DFT results

Q: What does r2SCAN+rVV10 give for Rb2BiCl3F2 (space group P21/m, No. 11)?
A: The cell volume per atom is 24.9 Å^3/atom.

Q: What does rev-vdW-DF2 give for ZrGeO3 (space group R-3, No. 148)?
A: The ρ_calc is 4.38 g/cm3 and the energy relative to competing phases is 198 meV/atom.

Task: estimate the r2SCAN result for RbBa2Nb3O10 (space group P4/mmm, No. 123).
Answer: magnetic moment per atom 0.00 μB/atom

Q: What does HSE06 give for BaPbSnO3 (space group P21/m, No. 11)?
A: The theoretical band gap is 1.64 eV.

Q: What does r2SCAN+rVV10 give for KTlO (space group R3m, No. 160)?
A: The theoretical band gap is 1.66 eV.

Q: What does r2SCAN give for CaMgSn (space group Pnma, No. 62)?
A: The ρ_calc is 3.76 g/cm3, the energy relative to competing phases is -89 meV/atom, the cohesive energy per atom is 3.00 eV atom⁻¹ and the density of states at the Fermi level is 0.04 per eV per atom.

Q: What does r2SCAN give for LiPS2 (space group Cc, No. 9)?
A: The cell volume per atom is 19.1 Å^3/atom.

Q: What does r2SCAN+rVV10 give for NaAlF4 (space group Cmcm)?
A: The min ω_opt(Γ) is -21 cm^-1 and the highest phonon frequency at Γ with the non-analytical term correction is 761 cm^-1.

Task: estimate the phonons alone in PBEsol, at 300 K result for RbBe2Sb2 (space group I4/mmm, No. 139).
Answer: electronic mean free path ℓ at T = 300 K 8.1 nm

Q: What does a learned potential, at 300 K with vibrations, on a structure that the potential relaxed and DFT didn't give for CaEr2Hg6 (space group P6/mmm, No. 191)?
A: The vibrationally corrected equilibrium volume at 300 K (machine learning interatomic potential) is 23.39 Å^3/atom.

Q: What does HSE06 give for SrCaZnBiAs (space group P3m1, No. 156)?
A: The cell volume per atom is 28.5 Å^3/atom.

Task: estimate the r2SCAN result for TiW (space group Fd-3m, No. 227).
Answer: ρ_calc 11.93 g/cm3, cohesive energy per atom 6.34 eV atom⁻¹ and density of states at the Fermi level 1.382 per eV per atom